{"compound": "InPd4Sc2Zn", "space_group": "R-3m", "system": "Mg substituting for Sc (Mg(Sc)), on 1 of 8 sublattice sites", "method": "PBEsol+DMFT", "max. long-lived d moment (PM state) [μB]": 0.016, "largest instantaneous d-shell magnetic moment [μB]": 0.692}
{"compound": "As2GeNi5", "system": "slab model of the (001) surface, thickness ≈ 11 Å, indices referred to the ordered cell", "method": "DFT-r2SCAN", "density of states within about 0.2 eV of the Fermi energy [states/eV per atom]": 0.578}
{"compound": "F6NiRh", "space_group": "R-3", "system": "Mg substituting for Ni (Mg(Ni)), on 1 of 4 sublattice sites", "method": "DFT-r2SCAN", "unit cell dimension a [angstrom]": 4.932, "c-axis length [angstrom]": 13.49, "average distance from the dopant site to its 6 nearest neighbors [angstrom]": 1.976, "ΔV/V (per-atom volumes) [%]": 0.795}
{"compound": "CdHgMg2Se4", "space_group": "I-42m", "system": "Bi substituting for Hg (Bi(Hg)), on 1 of 4 sublattice sites", "method": "r2SCAN+rVV10", "substitutional energy [eV]": 1.60}
{"compound": "NbMn2", "space_group": "P63/mmc", "system": "neutral Nb vacancy, 36-atom cell", "method": "OFR2", "density of states within about 0.4 eV of the Fermi energy [states/eV per atom]": 1.323}
{"compound": "Au3Cu", "space_group": "Cmmm", "method": "HISS", "density of states within about 0.4 eV of the Fermi energy [states/eV per atom]": 0.214}
{"compound": "Al3As2In2P3", "space_group": "Cm", "method": "DFT-HSE06", "V/N [Å³/atom]": 23.4}
{"compound": "IrLi4O4", "space_group": "I4/m", "method": "DFT-HSE06", "remark": "not the ground state", "V/N [Å³/atom]": 10.5}